Calculated properties

Within vdW-DF-cx, a Ta_Nb center in Al2Co4NbTi in P-4m2 (site fraction 1/4) is found to have a DOS within ~0.4 eV of E_F of 0.847 states/eV per atom.

Within r2SCAN meta-GGA, the (110) surface of MnRh2Ti in P4/mmm (4.3 Å slab) is found to have a maximum spin magnetic moment on a single atom of 4.063 μ_B.